Simulation summary

DFT (r2SCAN) gives ordered Si₀.₅Ge₀.₅O₂ (#82) a density of 2.988 g/cm³, a mean distance to the nearest neighbour of 1.640 Å, a mean distance from Si to its 4 nearest neighbours of 1.621 Å and a mean distance from Ge to its 4 nearest neighbours of 1.735 Å.
DFT (PBEsol) gives ordered In₀.₂Al₀.₈Sb (#119) an elastic constant C13 of 39.00 GPa, an elastic constant C33 of 75.51 GPa, an elastic constant C44 of 34.52 GPa, a Poisson's ratio (Hill average) of 0.276, a Vickers hardness (empirical estimate) of 4.092 GPa and a longitudinal speed of sound in a polycrystal of 4.377 km/s.